With PET-OMAD-S (machine-learned potential), we obtain for TiNb2Mo4 [R3m, No. 160] an energy of formation of 0.3 eV/atom.

With PBEsol, we obtain for SrCo2NiF8 [P2/m] (remark: not the ground state) an energy of formation of -2.1 eV/atom.

Calculations on Y9In3O2 [P-3m1, No. 164] with PBEsol yield an energy of formation of -1.2 eV/atom.

Calculations on AuBiO2 [P63/mmc] with rSCAN (remark: doubtful: it includes the strain energy of another functional's geometry) yield an energy of formation of -0.7 eV/atom.

Calculations on Hf6PtSn [P3, No. 143] with PBEsol yield an energy of formation of -0.5 eV/atom.

With MACE-MPA-0 (machine-learned potential), we obtain for YPtSiGe [Cm, No. 8] an energy of formation of -0.9 eV/atom.

With r2SCAN, we obtain for Pt3Al5 [Cmmm, No. 65] an energy of formation of -0.8 eV/atom.

With HSE06, we obtain for Fe2Al3Ga [Fd-3m, No. 227] an energy of formation of 0.2 eV/atom.

Calculations on PtNi9 [P-6m2, No. 187] (magnetic ordering: ferromagnetic) with PBEsol yield an energy of formation of 0.1 eV/atom. In the lab, Pt0.1Ni0.9 (alloy, Fm-3m) shows a formation enthalpy of -2.72 kJ/mol (298 K, solid solution, from solid Pt and Ni).

With SevenNet-l3i5 (machine-learned potential), we obtain for SrAu2BiF8 [P-1] an energy of formation of -2.1 eV/atom.

With HSE06, we obtain for CuInNiSn2 [P3m1] (remark: doubtful: it includes the strain energy of another functional's geometry) an energy of formation of 0.0 eV/atom.

With HSE06, we obtain for La2YMn4Sn4 [Immm, No. 71] (remark: not the ground state; doubtful: it includes the strain energy of another functional's geometry) an energy of formation of -0.4 eV/atom.

Calculations on WPt2SSe5 [P3m1] with rev-vdW-DF2 yield an energy of formation of -0.3 eV/atom.

Calculations on Cu4NiAl5 [P4/mmm] with HSE06 yield an energy of formation of -0.3 eV/atom.

Calculations on MoCoSi [Pnma] with LDA (remark: doubtful: it includes the strain energy of another functional's geometry) yield an energy of formation of -0.6 eV/atom.

Calculations on Sn2Ge3 [R3m, No. 160] with BEEF-vdW (remark: doubtful: it includes the strain energy of another functional's geometry) yield an energy of formation of 0.1 eV/atom.